Calculated properties

[SevenNet-0 (machine-learned potential)] Ti3Ru5Al2 (P4/mmm): c44 = 64.20 GPa, Poisson's ratio from the Hill-averaged bulk and shear moduli = 0.362, longitudinal wave velocity of the polycrystalline aggregate = 6.055 km s⁻¹, polycrystalline transverse sound velocity = 2.814 km s⁻¹, Debye temperature from elastic constants = 389.4 K